1. WC (P-6m2, no. 187), vacancy-mediated Au diffusion, substitutional on the W site, paired with V_W: r²SCAN (remark: not checked against measurements) binding energy of the solute–vacancy pair (positive values mean binding) 1.23 eV
2. TaSi2 (P6222, no. 180), self-supporting film (orientation (10-10), thickness 1.2 nm), 17-atomic-layer slab with two Si-terminated surfaces, each cleaved 0.66 Å above the underlying Si layer: PBEsol + non-self-consistent spin-orbit coupling on rescaled r2SCAN geometries DOS at E_F 0.510 states/(eV atom)
3. rutile SnO2 (P42/mnm), N on O's site, net spin 1 μB at charge 0 and 0 μB at charge -1: DD-r2SCAN (remark: such values missed their lab check) photoluminescence linewidth at 0 K for recombination of a valence-band hole with the defect in charge state -1 0.52 eV
4. hexagonal La2O3 (P-3m1), Bi on La's site, net spin 0 μB at charge +2 and 1 μB at charge +1: HSE06 (remark: one charge is never the lowest (negative U); one vibration describes it poorly; such values missed their lab check) dimensionless Huang–Rhys coupling constant S for the defect relaxing in charge state +2 from its charge +1 geometry 67, ħω_eff, charge state q = +2, along the +2/+1 configuration coordinate 26 meV, dimensionless Huang–Rhys coupling constant S for the defect relaxing in charge state +1 from its charge +2 geometry 45, ħω_eff, charge state q = +1, along the +2/+1 configuration coordinate 29 meV, luminescence band width at 0 K for capture of an electron by the defect with charge +2 0.42 eV